Crystal & Space group & Case & Functional & Remark & Result \\
\hline
intermediate in the aqueous oxidation of the Si-Si bond of SiH(OH)-Si on an edge of a ten-atom cage cut from silicon and capped with H, as on a (100) face (a cluster model of silicon) by ClO⁻ & - & 3 further explicit waters, etchant at 1 mol/L, multistep oxidation; at this point: adduct & B3LYP-D4/C-PCM & - & Si-Si distance (bond to the leaving group) 2.379 Å \\
4H-CSi & - & interstitial Mo atom, 4H polytype, charge +2, spin 1, about Cs symmetry, nucleus: C with 4 Si at 1.85 to 2.04 Å and 1 Mo at 2.17 Å, 2.17 Å from the atom with the most spin, mean of 2 alike & r2SCAN on HSE06 geometries & the ground state is unsure & net spin on the atom (in its Voronoi cell) 0.109 electrons \\
Cr-doped rocksalt GaN with 4.17% of the cation sites substituted & - & zero pressure, one Ga$_{46}$Cr$_2$N$_{48}$ SQS & DFT-LDA & the same calculation in r2SCAN+rVV10 missed its lab check & energy relative to the wurtzite phase 776.1 meV per formula unit \\
monoclinic HfO$_2$ & No. 14 & defect pair of substitutional Sc on the Hf site and substitutional Y on the Hf site, energetically preferred configuration in each charge state & HSE06 hybrid DFT & the pair may not be bound; its two charges lie on unlike sites or axes; not checked against measurements & transition level above valence band (0/-2) 1.18 eV; pressure coefficient of the transition level's height above the valence band (0/-2) 1 meV/GPa; pressure coefficient of the transition level's depth below the conduction band (0/-2) -1 meV/GPa \\
the aqueous conversion of [CdBr(H2O)5]⁺ (distorted octahedral, singlet) to [CdBr(H2O)4]⁺ (trigonal bipyramidal, singlet) & - & balanced by liquid water & r2SCAN-D4/SMD//B3LYP-D4 with no outer waters & not checked against measurements & standard Gibbs energy change at 25 °C 7.4 kJ/mol \\
Si-terminated TaSi$_2$(10$\bar{1}$2) with one Ta atom 3.3 Å below the surface replaced by Zr & - & - & r2SCAN+rVV10 on rescaled rev-vdW-DF2 geometries & the same calculation in rev-vdW-DF2 missed its lab check on pure metals & substitution energy (Zr taken from solid Zr, Ta returned to solid Ta) -0.12 eV; segregation energy (from the like site 4.2 Å deep, negative if this site is favored) -0.14 eV \\
reaction Zn(N(CH$_3$)$_2$)(C$_2$H$_5$)* → Zn(C$_2$H$_5$)* + N(CH$_3$)$_2$* on W(110) & - & - & optB88-vdW//rev-vdW-DF2 & the same calculation in rev-vdW-DF2 missed its lab check; no saddle, as the path falls straight to the products & energy of the proposed path's top above the adsorbed reactant 0.03 eV \\
aqueous cleavage of the Sn-O bond of Sn(CH$_3$)(OH)$_2$-OSn(OH)$_2$CH$_3$ (a cluster model of a tin-oxo resist) by H$_2$PO$_4$⁻ & - & plus 3 explicit H2O, etchant conc. 1 M, route beginning with attachment of the incoming group to the metal & r2SCAN-D4/SMD//B3LYP-D4 & this method missed its lab check; no saddle was found, so a constrained structure stands in for it; includes the metal's uptake of water; the metal may hold too few waters; forms with a further bridge, which can be much lower, were left out & Gibbs energy of the third transition state relative to the separated reactants (Sn-O forms and Sn-O breaks, 25 °C) -29.7 kJ/mol \\
wurtzite AlN & P63mc & Mg on Al's site next to Ti on Al's site, charge +1, spin 1/2, about Cs symmetry, nucleus: Al with 4 N at 1.89 Å, 2.87 Å from the atom with the most spin & PBEsol on HSE06 geometries & rough, as it's sensitive to the k-mesh; the isotropic part lacks core polarization & isotropic ²⁷Al hyperfine coupling a 3.08 MHz; axial ²⁷Al hyperfine coupling b (A∥ = a + 2b) 0.32 MHz \\
fluorinated bixbyite In$_2$O$_3$(111) bearing 3.4 F per nm² in bridging sites & - & recoil ejection of F from the surface, single trajectory, F bonded to 3 In atoms of the slab and 0.32 Å lower than the highest atom, given 6.236 eV of kinetic energy along the outward normal, 1.78 nm² supercell, T = 0 K & r2SCAN molecular dynamics & - & rise of the F (at 6.89 fs) 0.54 Å; rise of the F (at 14.51 fs) 1.07 Å; rise of the F (at 21.87 fs) 1.51 Å; rise of the F (at 32.48 fs) 2.04 Å; rise of the F (at 45.39 fs) 2.57 Å; rise of the F (at 57.8 fs) 3.01 Å \\
amorphous oxide with a metal composition of In:Ga:Zn = 1:3:6 & - & Ga atom (bonded to 4 O; 3.36 Å from the defect) at an O vacancy holding one H (charge +1; as H on metal; the missing O was bonded to 2 Ga and 1 Zn; nearest metals Ga at 1.8 Å, Ga at 1.8 Å, Zn at 2.6 Å, Zn at 3.2 Å and Ga at 3.4 Å) & LAK on r2SCAN geometries & such values missed their lab check; a learned potential made the glass & quadrupole coupling C_Q of ⁷¹Ga 10.0 MHz \\
bare β-Ga2O3(010) & - & surface Ga atom (bonded to 3 O, and to Cl of the adsorbate; level with the adsorbate-free surface's top heavy atom; one of 3 alike) beside reacted SiH2Cl2 (split into SiH2 (on O) and 2 × Cl (on Ga)), coverage 0.73 per nm² & PBEsol ΔSCF on r2SCAN+rVV10 geometries & its lab check passed, but had no case like this; the surface is metastable, as it has a lower form; its calibration, in a metal, may not carry over; other products may be lower & core-level Ga 2p3/2 binding energy (from the vacuum level of the adsorbate-free surface, calibrated to one measured line) 1123.57 eV \\
SiH$_3$N(CH$_2$)(CH$_3$)···OH product complex formed by gas-phase abstraction from SiH$_3$N(CH$_3$)$_2$ by atomic oxygen & - & on the triplet surface & r2SCAN-D4//ωB97X-D3(BJ) & not checked against measurements & enthalpy at 298 K relative to the separated reactants -91.2 kJ/mol \\
amorphous In-Ga-Zn oxide (In:Ga:Zn = 3:1:2) & - & O atom (bonded to 2 In, 1 Ga and 1 Zn; 2.83 Å from the defect) at an O vacancy holding two H (charge 0; as two H on metals; the missing O was bonded to 4 In; nearest metals In at 2.1 Å, In at 2.2 Å, In at 2.5 Å, In at 2.5 Å and Ga at 3.6 Å) & HSE06 on r2SCAN geometries & such values missed their lab check; a learned potential made the glass & quadrupole coupling C_Q of ¹⁷O -2.50 MHz \\
CoSi$_2$ & No. 225 & substitutional Cr on the Si site & RPBE on r2SCAN geometries & not checked against measurements & solution energy (against bulk Cr and bulk Si) 0.61 eV \\
(101) face of α-cristobalite (SiO$_2$) bearing 4.9 single silanols (≡Si–OH) per square nanometre & - & reaction O-SiHCl2* + H2O → O-SiCl2(OH)* + H2 (co-reactant's ligand exchange; following O-H* + SiHCl3 → O-SiHCl2* + HCl; the grafted Si is bonded to one O of the surface), simulation box cross-sectional area: 1.63 nm2 & HSE06-D3(BJ)//r2SCAN+rVV10 with a CCSD(T) cluster correction & r2SCAN+rVV10 missed its lab check on barriers & activation barrier (from the adsorbed state) 1.60 eV; transition-state energy (relative to the separated reactants) 0.92 eV; reverse barrier (from the adsorbed products) 2.15 eV \\